Task: estimate the optB88-vdW result for an atomically thin sheet of AlN (aluminium nitride).
Answer: ionization potential 5.6 eV

Q: What does PBE give for the CSi2 (110) surface (Imma) (t_film = 6.4 Å)?
A: The ionization potential is 5.0 eV.

Q: What does r2SCAN give for a neutral Te monovacancy (next to 2 Bi and 1 Sb) in a sheet of BiSbSeTe2 (20-atom host supercell) (remark: doubtful)?
A: The ionization potential is 4.8 eV.

Task: estimate the r2SCAN result for the Na2PtH6 (110) surface (Fm-3m) (t_film = 5.1 Å).
Answer: ionization potential 6.4 eV

Task: estimate the WC result for a (001)-oriented surface of CsAlBr4 (cesium aluminum bromide) (Pnma) (t_film = 15.4 Å).
Answer: ionization potential 6.8 eV

Q: What does HSE03 give for a sheet of V2ClF2Br3 (remark: doubtful)?
A: The ionization potential is 7.6 eV.

Task: estimate the PBE+D4 result for an atomically thin sheet of 2H β-gallium monoselenide (number of layers: 2).
Answer: ionization potential 5.6 eV
When GaSe (phase not stated) is measured, the ionisation energy is 5.4 eV.

Task: estimate the revPBE+D3(BJ) result for the (100) surface of Cu2ZnPbS4 (I-4) (5.5 Å film).
Answer: ionization potential 4.9 eV

Task: estimate the LDA result for the ordered SnS0.5Se0.5 (100) surface (Pmn21) (t_film = 6.2 Å).
Answer: ionization potential 5.4 eV

Q: What does r2SCAN give for an atomically thin sheet of AgCrP2Se6 (C2) (1 ML)?
A: The ionization potential is 5.7 eV.

Q: What does PBEsol give for the ordered Hf0.5Ti0.5O2 (010) surface (P21/m) (t_film = 7.3 Å)?
A: The ionization potential is 7.4 eV.

Q: What does r2SCAN+D3(BJ) give for an atomically thin sheet of 4H-stannic sulfide (number of layers: 2)?
A: The ionization potential is 7.1 eV.
Measurements on SnS2 (P-3m1) find an ionisation energy of 6.44 eV (single crystal, 300 K, slight surface contamination, possible band bending, XPS).

Task: estimate the PBEsol result for the Cd2PI (11-20) surface (P3m1) (t_film = 8.7 Å).
Answer: ionization potential 5.3 eV

Task: estimate the LDA result for a sheet of InGaSe2 (Cm) (1 layer).
Answer: ionization potential 5.8 eV

Task: estimate the r2SCAN result for the (11-20) surface of HgZnSSe (R3m) (8.1 Å film).
Answer: ionization potential 5.9 eV

Task: estimate the revTPSS result for the (100) surface of FeTeS (Pmn21) (9.0 Å film) (remark: doubtful).
Answer: ionization potential 4.8 eV

Q: What does LDA give for the ordered Ga0.5Al0.5P (100) surface (P-4m2) (t_film = 5.8 Å)?
A: The ionization potential is 5.7 eV.

Task: estimate the LDA result for a (100)-oriented surface of LiNiO2 (lithium nickel dioxide) (C2/m) (t_film = 4.7 Å).
Answer: ionization potential 6.9 eV

Task: estimate the HSE06@PBE result for a film, in (110) orientation, of LiI (lithium iodide) (~11 Å thick, outermost I replaced by Br).
Answer: ionization potential 5.9 eV

Q: What does PBE give for the ZnInAlS4 (11-20) surface (R3m) (t_film = 9.9 Å)?
A: The ionization potential is 5.8 eV.

Task: estimate the HSE06@PBE result for an atomically thin sheet of CdI2-type stannic selenide (1 ML).
Answer: ionization potential 6.4 eV

Q: What does rSCAN give for the B2NP (11-20) surface (R3m) (t_film = 5.8 Å)?
A: The ionization potential is 5.6 eV.

Task: estimate the PBEsol result for the GeSc2SeTe3 (010) surface (Imm2) (t_film = 8.7 Å).
Answer: ionization potential 4.5 eV

Task: estimate the LDA result for the (110) surface of Li2ClF (P4/mmm) (11.8 Å film).
Answer: ionization potential 7.5 eV

Q: What does LDA give for the ordered Sn0.25Si0.25Ge0.5 (100) surface (C2/m) (13.7-Å-thick slab passivated with hydrogen)?
A: The ionization potential is 4.4 eV.

Q: What does PBE give for the In2AlAs2Sb (100) surface (Imm2) (t_film = 8.7 Å)?
A: The ionization potential is 4.9 eV.

Q: What does PBEsol give for a (010) film of GaAl2N3 (about 14 Å thick ({110} on the underlying cubic axes), with In for the outermost Al)?
A: The ionization potential is 4.6 eV.

Q: What does PBE+D3 give for the (11-20) surface of CdZnSeTe (R3m) (8.8 Å film)?
A: The ionization potential is 5.4 eV.

Task: estimate the r2SCAN result for a (001)-oriented surface of CdO (cadmium monoxide) (Fm-3m) (t_film = 11.8 Å).
Answer: ionization potential 5.0 eV

Task: estimate the r2SCAN result for the GeSi2 (11-20) surface (P3m1) (5.8-Å-thick slab passivated with hydrogen).
Answer: ionization potential 4.9 eV

Task: estimate the PBE result for the MgCd2Te3 (11-20) surface (P3m1) (t_film = 9.3 Å).
Answer: ionization potential 5.5 eV

Q: What does HSE06@PBE give for an atomically thin sheet of BN (boron nitride) (P-6m2) (number of layers: 2) (remark: doubtful)?
A: The ionization potential is 6.7 eV.